ordered In0.5Ga0.5Se (R3m), ε_biaxial = +2%, strain plane (0001) in the ordered-cell basis by PBE+D3(BJ) -> calculated electronic gap between occupied and empty levels 0.094 eV
VTa2C3 (P-3m1), (10-10) slab, thickness t = 8.1 Å by revPBE -> work function 3.8 eV
GaAlP2 (R3m), Ni substituting for Al, 1 in 7 by PBE (remark: doubtful: the moment doesn't fit the electron count, so bands are partly filled on this k-mesh) -> net spin magnetic moment per cell 2.777 μB, largest local spin magnetic moment μ_spin 1.085 μB
Ta3Nb2C5 (C2/m), neutral C vacancy (site 2 of 3), 30-atom cell by r2SCAN -> electronic density of states near the Fermi level (within about 0.4 eV) 0.323 states/eV per atom
ordered MgSi0.5Ge0.5O3 (Cm) by MACE-MPA-0 (machine-learned potential) -> G_VRH 40.04 GPa, aggregate Young's modulus Y (VRH) 109.7 GPa, highest zone-center phonon frequency of the computed cell 888.0 cm^-1, energy relative to the composition-weighted average of MgSiO3 and MgGeO3 in their C2/m forms 8.920 meV per atom
Mo3TaN4 (P-3m1), (10-10) slab, thickness t = 7.4 Å by PBEsol -> average distance from each atom to its closest neighbor 2.112 angstrom, distance between the top and bottom atomic planes of the slab 6.341 angstrom, separation of the closest pair of atoms 2.077 angstrom
CuAgMg2As2 (P-4m2), (001) slab, thickness t = 19.9 Å by vdW-DF2 (remark: doubtful: it includes the strain energy of another functional's geometry) -> surface formation energy 0.4 J m-2
ordered Sn0.25Si0.75 (Pmn21), neutral Sn monovacancy (VSn), 32-atom host supercell, Sn-rich regime by r2SCAN -> defect formation energy 3.4 eV
AlBN2 (P3m1), (11-20) surface, 4.3 Å film by PBEsol+D3(BJ) -> calculated minimum direct energy gap 2.014 eV
Au2MgZnPt8 (Cm) by PBEsol -> electronic density of states near the Fermi level (within about 0.4 eV) 0.715 states/eV per atom, energy relative to the composition-weighted average of AuMgPt4 and AuZnPt4 in their P-6 forms 0.108 meV per atom
C40 TaSi2 by SevenNet-l3i5 (machine-learned potential) -> formation energy from the elements -0.5 eV/atom [observed: formation enthalpy = -116 kJ/mol (298 K)]
MoNbS2Se2 (P3m1), neutral Se monovacancy (VSe) (next to 3 Nb), 24-atom host supercell, chemical potentials taken from the elemental phases by r2SCAN+D3(BJ) -> defect formation energy 2.2 eV
Ge4SOSeTe (Pm) by rVV10 (remark: doubtful: the cell and its end members may not have kept one structure) -> energy relative to the composition-weighted average of Ge4S2SeTe and Ge4O2SeTe in their Pm forms 31.55 meV per atom
orthorhombic PdGe, (010) slab, thickness t = 3.6 Å by PBEsol -> electronic density of states near the Fermi level (within about 0.4 eV) 0.581 states/eV per atom
W2MoSi6 (C222), (001) surface, 13.2 Å film by r2SCAN+D3(BJ) -> surface formation energy 2.6 J m-2
SnMgSb2 (R3m) by PBEsol -> electronic density of states near the Fermi level (within about 0.4 eV) 0.221 states/eV per atom